According to GGA-PBEsol, the (100) Ba2HfS2Se2 surface [I4/mmm, no. 139] (9.8 Å film) has an electron affinity of 3.39 eV. At the LDA level, the (100) surface of CaRhNiSi2 [I-4m2] (4.0 Å film) shows a work function of 4.27 eV.